Calculated properties

Q: What does r²SCAN give for Sc2FeCo3 (space group R-3m)?
A: The E_f is -0.28 eV per atom.

Task: estimate the r²SCAN result for Ca14LaMg (space group P4/mmm).
Answer: E_f 0.02 eV per atom

Task: estimate the r²SCAN result for LaZrTaIr₂ (space group I4̄m2, No. 119).
Answer: E_f -0.78 eV per atom

Q: What does r²SCAN+rVV10 give for CaScBi (space group P4/nmm, No. 129)?
A: The E_f is -0.80 eV per atom.

Q: What does r²SCAN give for orthorhombic Naples yellow (space group Ima2, No. 46)?
A: The E_f is -1.50 eV per atom.

Q: What does r²SCAN+rVV10 give for Ba₃Pd₂Bi₄ (space group C2/m, No. 12)?
A: The E_f is -0.84 eV per atom.

Q: What does r²SCAN give for NaFeHfS₃ (space group P1̄, No. 2)?
A: The E_f is -1.36 eV per atom.

Q: What does r²SCAN+rVV10 give for PSe3Cl (space group P21)?
A: The E_f is -0.23 eV per atom.

Task: estimate the r²SCAN result for Na₂LiAlH₆ (space group R3̄, No. 148).
Answer: E_f -0.30 eV per atom

Task: estimate the r²SCAN+rVV10 result for RbMnAs (space group P4/nmm).
Answer: E_f -0.66 eV per atom

Task: estimate the r²SCAN result for AgAu₅Zn₃ (space group P6₃/mcm, No. 193).
Answer: E_f -0.17 eV per atom

Q: What does r²SCAN give for ZrFe10Si2 (space group Immm)?
A: The E_f is -0.21 eV per atom.